1. ThScAs2 (space group P4/mmm): r²SCAN maximum zone-centre vibrational frequency of the computational cell 222.2 cm⁻¹, ThAs–ScAs mixing energy (Fm-3m endmembers as reference) 94.48 meV/atom
2. NbPt2(110) (space group Immm), film thickness 9.1 Å: GGA-PBE work function φ 4.91 eV
3. ordered Sn0.5Ge0.5Se (space group Pmc2_1), isolated sheet, N = 2 layers: rev-vdW-DF2 (remark: doubtful) VBM depth below vacuum 4.92 eV
4. sodium orthothiostannate (Na4SnS4) (space group P-42_1c), (001) surface, film thickness 13.9 Å: HSE06@PBE calculated bandgap energy 3.11 eV [expt.: bulk Na4SnS4 (tetragonal, second modification): band gap 3.25 eV]